First-principles data

HfFeRh$_4$Zn$_2$ (P4/mmm) by r2SCAN meta-GGA -> computed SOC-corrected band gap 0.00 eV
Zr4IrCu3 (R-3m) by r2SCAN meta-GGA -> computed SOC-corrected band gap 0.00 eV
IrPd$_2$Al$_3$ (P4/mmm) by r2SCAN meta-GGA -> computed SOC-corrected band gap 0.00 eV
WPd6Ga (P4/mmm) by r2SCAN meta-GGA -> computed SOC-corrected band gap 0.00 eV
Ta14WFe (Cmmm) by r2SCAN meta-GGA -> computed SOC-corrected band gap 0.00 eV
WPt4Cu (C2/m) by r2SCAN meta-GGA -> computed SOC-corrected band gap 0.00 eV
Ba$_7$BiTe$_5$ (Cmcm) by r2SCAN+rVV10 -> computed SOC-corrected band gap 0.00 eV
Zr$_4$GeTe$_5$ (C2/m) by r2SCAN+rVV10 -> computed SOC-corrected band gap 0.00 eV
Y$_2$IrGeSi (C2/m) by r2SCAN meta-GGA -> computed SOC-corrected band gap 0.00 eV
ScHf$_3$Rh$_4$ (Pmmm) by r2SCAN meta-GGA -> computed SOC-corrected band gap 0.00 eV
Mg2Pt (Pnma) by r2SCAN meta-GGA -> computed SOC-corrected band gap 0.00 eV
In3GaBi2 (Pmc21) by HSE06 hybrid DFT -> computed SOC-corrected band gap 0.00 eV
PdTe2 (C2/m) by HSE06 hybrid DFT -> computed SOC-corrected band gap 0.00 eV; vs expt.: PdTe2 (C6, P-3m1): band gap 0 eV (a metal, no gap)
ordered ScPtIn$_{0.5}$Al$_{1.5}$ (Cm) by r2SCAN meta-GGA -> computed SOC-corrected band gap 0.00 eV
Ba$_4$Sr$_2$Au (C2/m) by r2SCAN meta-GGA -> computed SOC-corrected band gap 0.00 eV
PdV$_2$Te$_4$ (I4$_1$/amd) by r2SCAN+rVV10 -> computed SOC-corrected band gap 0.00 eV
Ca6Ir7Al16 (Fm-3m) by r2SCAN meta-GGA -> computed SOC-corrected band gap 0.00 eV
Y$_4$PtSeS$_2$ (P2/m) by HSE06 hybrid DFT -> computed SOC-corrected band gap 0.00 eV
MnPt$_8$Cu$_2$ (C2/m) by r2SCAN meta-GGA -> computed SOC-corrected band gap 0.00 eV
Sr3LaFe2Ta2O12 (P1) by r2SCAN+U -> computed SOC-corrected band gap 0.62 eV
AgHf$_4$N$_3$ (R$\bar{3}$m) by HSE06 hybrid DFT -> computed SOC-corrected band gap 0.00 eV
V3WMn2 (P4/mmm) by r2SCAN meta-GGA -> computed SOC-corrected band gap 0.00 eV
CrPt$_6$Ag (P4/mmm) by r2SCAN meta-GGA -> computed SOC-corrected band gap 0.00 eV
ordered LaPt$_2$As$_{1.5}$P$_{0.5}$ (P$\bar{4}$m2) by HSE06 hybrid DFT -> computed SOC-corrected band gap 0.00 eV
Ca$_2$Au$_3$ (P4/mbm) by r2SCAN meta-GGA -> computed SOC-corrected band gap 0.00 eV
LaPbH (Cmcm) by HSE06 hybrid DFT -> computed SOC-corrected band gap 0.00 eV
Li$_3$U$_3$S$_8$ (R$\bar{3}$m) by r2SCAN meta-GGA -> computed SOC-corrected band gap 0.10 eV
W$_8$Ru (I4/mmm) by r2SCAN meta-GGA -> computed SOC-corrected band gap 0.00 eV
Tl3Ce2PaS6 (C2/m) by r2SCAN+rVV10 -> computed SOC-corrected band gap 0.00 eV
Sc2PdSn (P21/m) by r2SCAN meta-GGA -> computed SOC-corrected band gap 0.00 eV
LaIr$_2$Zn$_4$ (P4$_2$/mnm) by r2SCAN meta-GGA -> computed SOC-corrected band gap 0.00 eV
CaZrSb (I4/mmm) by r2SCAN+rVV10 -> computed SOC-corrected band gap 0.00 eV